{"formula": "Ba₂HfZrO₆ (barium hafnium zirconium oxide)", "sg": "Fm3̄m", "xc": "LAK", "calculated band gap [eV]": 4.12}
{"formula": "Co₃NiGa₄Ge₄ (cobalt nickel gallium germanide)", "sg": "I4̄2m", "xc": "DFT-PBEsol", "remark": "not the ground state", "density of states within about 0.4 eV of the Fermi level [states/eV per atom]": 0.513, "spin polarisation near the Fermi level [%]": -1.51, "shear modulus (Hill average) [GPa]": 68.88, "Young's modulus (Hill average) [GPa]": 176.0, "highest zone-centre vibration of the computed cell [cm⁻¹]": 275.1, "largest spin moment on one atom [μB]": 0.546}
{"formula": "KAgO₂ (potassium silver oxide)", "sg": "C2/c", "case": "+1.5% biaxial strain in the (001) plane", "xc": "r2SCAN+D4", "volume [Å³/atom]": 19.8}
{"formula": "Zr₂ZnN (zirconium zinc nitride)", "sg": "R3̄m", "xc": "DFT (r2SCAN)", "volume [Å³/atom]": 16.1}
{"formula": "Sr₃SeTe₂", "sg": "Immm", "xc": "DFT (r2SCAN)", "volume [Å³/atom]": 35.4}
{"formula": "titanium monosilicide (TiSi)", "sg": "P4/mmm", "xc": "hybrid DFT (HSE06)", "density of states within about 0.2 eV of the Fermi level [states/eV per atom]": 0.646}
{"formula": "Sr2Cu2SiGe", "sg": "P-6m2", "xc": "HISS", "volume [Å³/atom]": 23.3}
{"formula": "MgAl₂Se₄ (magnesium aluminum selenide)", "sg": "P4̄2m", "xc": "DFT-PBEsol", "energy of formation [eV/atom]": -0.93}
{"formula": "yttrium monoantimonide (YSb)", "sg": "P6₃/mmc", "xc": "DFT-PBEsol", "bulk modulus [GPa]": 67, "experiment": "YSb (Fm-3m): bulk modulus 58 GPa"}
{"formula": "RbLiZnF₆ (rubidium lithium zinc fluoride)", "sg": "P312", "case": "-0.75% uniaxial strain along [0001]", "xc": "DFT (r2SCAN)", "volume [Å³/atom]": 15.4}
{"formula": "ZrWCoSi₂ (zirconium tungsten cobalt silicide)", "sg": "I4̄m2", "xc": "DFT-PBEsol", "density of states within about 0.2 eV of the Fermi level [states/eV per atom]": 0.859, "spin polarisation near the Fermi level [%]": -31.36, "shear modulus (Hill average) [GPa]": 53.02, "Young's modulus (Hill average) [GPa]": 145.7, "elastic constant C11 [GPa]": 230.4, "elastic constant C12 [GPa]": 175.3}
{"formula": "LiNa₂SbSeS₃", "sg": "Cm", "xc": "DFT-PBEsol", "calculated smallest direct gap [eV]": 1.522}